DFT results

MgB<sub>2</sub>O<sub>4</sub> (space group Cccm, No. 66) | SevenNet-l3i5 (machine-learned potential) | enthalpy of formation -2.35 eV per atom
Zn<sub>2</sub>Ga<sub>2</sub>O<sub>5</sub> (space group R3m, No. 160) | DFT-r2SCAN | V/N 10.9 Å³/atom
Sc2Hf2BiSb (space group I4mm) | DFT-HSE06 (remark: without LO-TO splitting) | highest-frequency Γ mode without LO–TO splitting 212 cm-1
Al3P2As (space group I-4m2), +1% biaxial strain in the (001) plane | Hartree-Fock | energy difference ΔE with respect to the unstrained lattice 1.576 meV atom⁻¹ | avg. in-plane stress (+ = tension) 1.559 GPa
SrBi<sub>2</sub>O<sub>4</sub> (space group R-3m, No. 166), +3% uniaxial strain along [11-20] | evGW0@r²SCAN | calculated electronic band gap 3.20 eV
Cu2InScO4 (space group C2/m) | r²SCAN+rVV10 | V/N 13.1 Å³/atom
C<sub>3</sub>GeSi<sub>10</sub> (space group R3m, No. 160) | GFN1-xTB (tight binding) | V/N 17.3 Å³/atom
Ru<sub>2</sub>PtNi (space group Cmmm, No. 65) | DFT-r2SCAN | enthalpy of formation 0.16 eV per atom
WMo3S6Te2 (space group P3m1), -1.2% biaxial strain in the (0001) plane | rVV10 (remark: without LO-TO splitting) | highest-frequency Γ mode without LO–TO splitting 437 cm-1
L12 PtPd<sub>3</sub> | DFT-r2SCAN | lattice parameter a 3.912 Å | D<sub>calc</sub> 14.26 g/cm3 | mean NN distance 2.766 Å | min. Pd–1NN distance 2.766 Å | maximum first-shell bond length around palladium 2.766 Å
Sr2CP2BrI (space group Cm) | DFT-r2SCAN | V/N 32.0 Å³/atom
Cu4Fe2SiGeS8 (space group Pm) | HISS | direction-averaged hole mass m<sub>h</sub> (harmonic mean) 0.654 mₑ | largest local spin magnetic moment μ<sub>spin</sub> 3.592 μB
gamma-CuI (space group F-43m), at 1 GPa | DFT-PBEsol | G<sub>VRH</sub> 16.45 GPa | aggregate Young's modulus Y (VRH) 44.90 GPa | elastic constant C<sub>11</sub> 67.97 GPa | elastic constant C<sub>12</sub> 49.11 GPa | elastic constant C<sub>44</sub> 23.86 GPa; vs measured: CuI (sphalerite, F-43m) at ambient pressure: C11 45.1 GPa, C12 30.7 GPa, C44 18.2 GPa
SrBaF<sub>4</sub> (space group R-3m, No. 166) | PET-MAD-S 1.6 (machine-learned potential) (remark: without LO-TO splitting) | highest-frequency Γ mode without LO–TO splitting 305 cm-1
WAl<sub>2</sub>Cu (space group P4/mmm, No. 123) | DFT-r2SCAN | D<sub>calc</sub> 8.860 g/cm3 | mean NN distance 2.635 Å | lattice parameter a 2.724 Å | c 7.610 Å | average Al-site bond length (12 nearest neighbors) 2.714 Å
FeRuGa<sub>6</sub> (space group Pmn2<sub>1</sub>, No. 31) | DFT (LDA) (remark: doubtful: it includes the strain energy of another functional's geometry) | mixing energy relative to FeGa<sub>3</sub> and RuGa<sub>3</sub> in the P42/mnm structure 5.167 meV atom⁻¹
Na<sub>6</sub>OTe<sub>2</sub> (space group P-3m1, No. 164) | DFT-r2SCAN | lattice parameter a 6.807 Å | c 5.186 Å | D<sub>calc</sub> 3.265 g/cm3 | mean NN distance 2.487 Å
AuSbO<sub>4</sub> (space group C2/c, No. 15) | DFT-PBEsol | calculated electronic band gap 1.95 eV
SrMgZnN<sub>2</sub> (space group I4mm, No. 107) | vdW-DF-cx | lowest Γ-point phonon frequency excluding acoustic modes (imaginary reported as negative) -154.0 cm-1
CaAgCu<sub>4</sub> (space group F-43m, No. 216) | vdW-DF3-opt2 | density of states within about 0.2 eV of the Fermi energy 0.484 states/eV per atom
TaZrC<sub>2</sub> (space group Pmmn, No. 59), on the lattice of TaNbC2 | DFT-r2SCAN | mean NN distance 2.203 Å | average Zr-site bond length (6 nearest neighbors) 2.267 Å
TiRu2NiAl2 (space group Cmmm), on the lattice of TiRu2RhAl2 | r²SCAN+rVV10 | density of states within about 0.2 eV of the Fermi energy 0.235 states/eV per atom
Cs<sub>2</sub>LiBiCl<sub>6</sub> (space group Fm-3m, No. 225) | B1WC | V/N 28.8 Å³/atom
CaZn<sub>2</sub>La (space group Fm-3m, No. 225) | DFT-PBEsol | total EPC strength λ 0.454 | 300 K electron mean free path 5.403 nm
Hf2Se (space group P63/mmc) | DFT-PBEsol | V/N 20.3 Å³/atom
MgCd4O5 (space group I-4) | DFT (LDA) | enthalpy of formation -1.41 eV per atom
Zn<sub>3</sub>SnSeTe<sub>3</sub> (space group P4/mmm, No. 123) | DFT-PBEsol | lowest Γ-point phonon frequency excluding acoustic modes (imaginary reported as negative) -105.0 cm-1
KLi<sub>2</sub>Sb (space group R-3m, No. 166) | DFT-HSE06 | V/N 27.9 Å³/atom
SrAg2S2 (space group P-3m1) | vdW-DF3-opt1 | V/N 21.5 Å³/atom
BaCa<sub>3</sub>Te<sub>4</sub> (space group P4/mmm, No. 123), at 2 GPa | DFT-PBEsol (remark: without LO-TO splitting) | highest-frequency Γ mode without LO–TO splitting 214 cm-1
GaB3N3P (space group R3m) | DFT-r2SCAN | lowest Γ-point phonon frequency excluding acoustic modes (imaginary reported as negative) 140.3 cm-1
ZrTiPt (space group P4/nmm, No. 129) | r²SCAN-L | V/N 18.1 Å³/atom